First-principles data

r2SCAN-D4//PBE0-D3(BJ) run on gas-phase reaction Al(CH3CH(CH3)O)(N(CH3)2)2 → Al(CH3CH(CH3)O)(N(CH3)2) + N(CH3)2 (remark: not checked against measurements) finished: ΔH_r(T = 298 K) = 348.0 kJ/mol
ωB97M-V//ωB97X-D3(BJ) run on gas-phase reaction MoOF4 + SiH3OSiOSiH3 → MoO(SiF(OSiH3)2)F3, second reactant: a molecular model of a twofold Si, which is a silylene; surface modeled: silica (remark: not checked against measurements) finished: ΔH_r(T = 298 K) = -202.4 kJ/mol, ΔG of reaction at 100 °C and 1 bar = -140.3 kJ/mol, ΔG of reaction at 200 °C and 1 bar = -122.9 kJ/mol, ΔG of reaction at 300 °C and 1 bar = -105.6 kJ/mol, ΔG of reaction at 400 °C and 1 bar = -88.3 kJ/mol
r2SCAN+rVV10//PBE0-D3(BJ) run on gas-phase reaction Al(CH3CH(CH2)CH3)2(Me-amd) → Al(CH3CH(CH2)CH3)(Me-amd) + CH3CH(CH2)CH3, Me-amd: N,N'-dimethylacetamidinate (remark: not checked against measurements) finished: ΔH_r(T = 298 K) = 308.9 kJ/mol
r2SCAN-D4//PBE0-D3(BJ) run on gas-phase reaction GeCl3(NHiPr) → GeCl3(NH2) + propene (remark: not checked against measurements) finished: 298 K reaction enthalpy = 72.7 kJ/mol
r2SCAN-D4//PBE0-D3(BJ) run on the gas-phase reaction SiEt4 + HF → SiEt3F + C2H6 finished: 298 K reaction enthalpy = -158.1 kJ/mol
CCSD(T)//ωB97X-D3(BJ) run on gas-phase reaction MoOCl4 + HOSiH2OSiH2OH → MoO(OSiH2OSiH2OH)Cl3 + HCl, second reactant: a molecular model of a pair of neighbouring silanols; surface modeled: silica (remark: not checked against measurements; the new group bends back onto the metal, which a surface may not allow) finished: ΔH_r(T = 298 K) = -62.8 kJ/mol
ωB97M-V//PBE0-D3(BJ) run on gas-phase reaction SiH2I2 → SiHI + HI (remark: not checked against measurements) finished: ΔH_r(T = 298 K) = 246.5 kJ/mol
r2SCAN-D4//PBE0-D3(BJ) run on gas-phase reaction Pb(NEt2)4 → Pb(NHEt)(NEt2)3 + C2H4 (remark: not checked against measurements) finished: 298 K reaction enthalpy = 80.7 kJ/mol